According to r2SCAN ΔSCF on r2SCAN+rVV10 geometries, a surface Ga atom (bonded to 3 As, and to O of the adsorbate; 0.3 Å below the adsorbate-free surface's top heavy atom) beside the adsorbed product of the step MeOH → OMe* + H* (MeOH dissociates at a bond to H) on pristine GaAs (110) facet (coverage 0.74 × 10¹⁴ cm⁻²) (remark: its lab check passed, but had no case like this; the product may have lower forms) has an EB(Ga 2p3/2) − EB(substrate Ga 2p3/2) of -0.21 eV, a Ga 2p3/2 XPS shift due to initial-state effects, measured from the substrate's own peak of -0.69 eV and a final-state component of the Ga 2p3/2 CLS (referenced to the substrate line) of 0.48 eV.